{"formula": "monoclinic HfO2", "sg": "P21/c", "case": "In on Hf's site next to a vacancy of O, in its lowest form at each charge", "xc": "HSEsol", "remark": "not checked against measurements", "minimum eigenvalue of the elastic dipole tensor P(q = +1), electron chemical potential at the VBM (positive for a defect that expands the host) [eV]": -2.4, "P_2 (principal elastic dipole components ordered P_1 ≤ P_2 ≤ P_3, positive = expansive), q = +1, E_F = E_VBM [eV]": 2.7, "maximum eigenvalue of the elastic dipole tensor P_ij for q = +1 and E_F = E_VBM (positive = expansive) [eV]": 5.1}
{"formula": "cubic Sc2O3", "case": "oxygen-site nitrogen neighboring scandium-site zirconium, in its lowest form at each charge", "xc": "DD-r2SCAN", "remark": "not checked against measurements", "minimum eigenvalue of the elastic dipole tensor P(q = -2), electron chemical potential at the VBM (positive for a defect that expands the host) [eV]": 8.2, "P_2 (principal elastic dipole components ordered P_1 ≤ P_2 ≤ P_3, positive = expansive), q = -2, E_F = E_VBM [eV]": 11.6, "maximum eigenvalue of the elastic dipole tensor P_ij for q = -2 and E_F = E_VBM (positive = expansive) [eV]": 15.1}
{"formula": "ZnTe", "sg": "F-43m", "case": "tellurium-site phosphorus neighboring interstitial hydrogen, in its lowest form at each charge", "xc": "HSE06 hybrid DFT", "remark": "not checked against measurements", "algebraically smallest eigenvalue of P_ij, the elastic dipole tensor, in the 0 charge state (positive if the crystal expands) [eV]": -2.1, "second-largest principal component of the elastic dipole tensor for charge state 0 (positive if the defect expands the lattice) [eV]": -2.1, "maximum eigenvalue of the elastic dipole tensor P_ij for q = 0 (positive = expansive) [eV]": 0.9}
{"formula": "cubic Y2O3", "case": "interstitial platinum, in the lowest form on its migration path", "xc": "DFT (PBEsol)", "remark": "not checked against measurements", "algebraically smallest eigenvalue of P_ij, the elastic dipole tensor, in the 0 charge state (positive if the crystal expands) [eV]": 14.5, "second-largest principal component of the elastic dipole tensor for charge state 0 (positive if the defect expands the lattice) [eV]": 19.6, "maximum eigenvalue of the elastic dipole tensor P_ij for q = 0 (positive = expansive) [eV]": 23.3}